Simulation summary

| Crystal | Symmetry | System | Theory | Result |
|---|---|---|---|---|
| orthorhombic SrH₂ | - | - | G0W0@r²SCAN (with r²SCAN's spin-orbit coupling added) | calculated direct QP gap (G₀W₀+SOC) 6.12 eV; calculated E_g,dir − E_g (G0W0+SOC) 0.79 eV |
| BeSnN₂ | Pna2₁ | - | r²SCAN | formation enthalpy -0.5 eV/atom |
| Hf₂RuPtAs₂ | P4̄m2 | - | PBE | theoretical density 11.50 g/cm^3; energy above the lowest-energy combination of other phases 73 meV atom⁻¹; crystal binding energy relative to isolated atoms 5.97 eV/atom; N(E_F) 0.04 per eV per atom |
| YAB (YAl₃(BO₃)₄) | R32 | - | r²SCAN+rVV10 | formation enthalpy -3.1 eV/atom |
| KNaAl₂Se₄ | I422 | element: Na | r²SCAN+rVV10, harmonic | lowest optical phonon frequency ω_opt(Γ) in r2SCAN (< 0 if imaginary) 46 cm⁻¹; highest Γ-point phonon frequency without LO-TO splitting (r2SCAN) 411 cm⁻¹; lowest cell-doubling phonon frequency (r2SCAN, negative if imaginary) 38 cm⁻¹; softest unstable phonon frequency calculated with the r2SCAN functional (negative, or 0 if there is none) 0 cm⁻¹; maximum phonon wavenumber at the r2SCAN level 435 cm⁻¹; mean vibrational frequency from the r²SCAN functional 173 cm⁻¹ |
| BaMg₂Sb₂ | P3̄m1 | - | r²SCAN+rVV10 | formation enthalpy -1.0 eV/atom |
| Y₈Ru₄N₃ | P4/mmm | - | r²SCAN+rVV10 | signed spin polarisation of the current (majority +, minority −) 0.0 %; √⟨v_F²⟩ 5.01 10⁵ m/s; smallest principal value of the plasma frequency tensor 1.02 eV; ρ_0λ 17.3 10⁻¹⁶ Ω m²; ρ_0λ along the optimal transport axis 11.9 10⁻¹⁶ Ω m²; resistivity times electron mean free path along the axis where the product is largest 183.0 10⁻¹⁶ Ω m² |
| BiWO₃ | Pm3̄m | - | r²SCAN | formation enthalpy -1.2 eV/atom |